[RPBE] arsenic diffusion in the Rh lattice (remark: the same calculation in r2SCAN missed its lab check): energy of substitutional As relative to the lowest-energy As configuration there = 0.00 eV, relative energy of the substitutional As–vacancy pair on Rh sites, referenced to the most stable As state there = 1.34 eV